Simulation summary

MgAlCrO4 in Imma by r2SCAN+U -> mass density 4.00 g cm⁻³
LiMnO2 in Pmmn by DFT-PBE -> mass density 4.14 g cm⁻³, energy above the convex hull of competing phases -14 meV per atom, cohesion energy 4.80 eV per atom [measured: density 4.2 g/cm³ (orthorhombic)]
FeAlTa2O8 in P2/m by r2SCAN+U -> mass density 7.38 g cm⁻³, energy above the convex hull of competing phases 47 meV per atom
CaBe2Ge2-type GdIr2Si2 by DFT-r2SCAN -> mass density 11.87 g cm⁻³, energy above the convex hull of competing phases 33 meV per atom, cohesion energy 6.64 eV per atom, electronic density of states at the Fermi level N(EF) 0.41 per eV per atom